First-principles data

* vanadium mononitride in P6̄m2, No. 187, Tiᵢ diffusion: r2SCAN meta-GGA (remark: not checked against measurements) energy cost of the true interstitial over the most stable form, where it replaces a host atom on its site 1.02 eV